The (100) surface of SnSeTe (space group C2/m) (11.6 Å film) was studied in HSE06, where its calculated electronic band gap equals 0.00 eV. A thin film exposing the (10-11) face of Al2Ni2Co (thickness ≈ 9 Å, indices referred to the ordered cell, In substituted for the outermost Al) was studied in HSE12s, where its calculated electronic band gap equals 0.00 eV. SrPdTe (space group Fdd2) was studied in LDA (remark: doubtful: the gap is so narrow that the bands may be crossed or inverted), where its calculated electronic band gap equals 0.02 eV. Within optB86b-vdW, a thin film exposing the (0001) face of Co9Nb2Ta (thickness ≈ 12 Å, indices referred to the ordered cell, Pt substituted for the outermost Co) is found to have a calculated electronic band gap of 0.00 eV. A thin film exposing the (10-10) face of InRh2Ba (thickness ≈ 12 Å, indices referred to the ordered cell, Co substituted for the outermost Rh) was studied in HSE06, where its calculated electronic band gap equals 0.00 eV. The (110) surface of RhZnSn (space group F-43m) (10.7 Å film) was studied in r2SCAN, where its calculated electronic band gap equals 0.00 eV. Within BEEF-vdW, IrTa4 (space group I4/m, #87) is found to have a calculated electronic band gap of 0.00 eV. Within PBEsol, Al4PdIr2La(10-10) (space group R-3m, #166) (6.1 Å thick film) is found to have a calculated electronic band gap of 0.00 eV. Within optB88-vdW, a nanosheet of InPtF6 (space group C2/m, #12) (1-layer) is found to have a calculated electronic band gap of 0.00 eV. Within HSE12, Sr2UCu2S5 (space group C2/m) is found to have a calculated electronic band gap of 1.78 eV. Within HSE06, Fe3HoB2 (space group P6/mmm, #191) is found to have a calculated electronic band gap of 0.00 eV. Measurements on bulk Co (A1, Fm-3m) find a band gap of 0 eV (metallic, no gap). Within HSE06, the (111) surface of Co (space group Fm-3m) (8.0 Å film) is found to have a calculated electronic band gap of 0.00 eV. Within PBEsol, AuPd2Ca3(010) (space group Cmmm, #65) (14.8 Å thick film) is found to have a calculated electronic band gap of 0.00 eV. Within HISS, InIr2U2 (space group P4/mbm, #127) is found to have a calculated electronic band gap of 0.00 eV. Within vdW-DF, Ca3SrBa4Te8 (space group R-3m, #166) is found to have a calculated electronic band gap of 1.93 eV. The (110) surface of Pt2ZnSi2 (space group C2/m) (16.5 Å film) was studied in optB88-vdW, where its calculated electronic band gap equals 0.00 eV. CuNiZr4 (space group P4/mcc, #124) was studied in HSE06, where its calculated electronic band gap equals 0.00 eV. The (010) surface of In3SbS6 (space group P21/m) (3.8 Å film) was studied in HSE06, where its calculated electronic band gap equals 2.86 eV. Within r2SCAN, the (010) surface of Mg5SSe4 (space group Immm) (10.8 Å film) is found to have a calculated electronic band gap of 2.66 eV. AlAsSiS (space group P3m1) was studied in HSE06+D3, where its calculated electronic band gap equals 1.93 eV. Mg4Rh2PtAu (space group R-3m) was studied in BEEF-vdW, where its calculated electronic band gap equals 0.00 eV. WTiO5(010) (space group Cm, #8) (5.7 Å thick film) was studied in HSE06, where its calculated electronic band gap equals 3.02 eV. Within HSE06, MgSO4 (space group I-4, #82) is found to have a calculated electronic band gap of 7.42 eV. Within HSE06, the (010) surface of Co4Pt3Ni (space group Immm) (5.6 Å film) is found to have a calculated electronic band gap of 0.00 eV.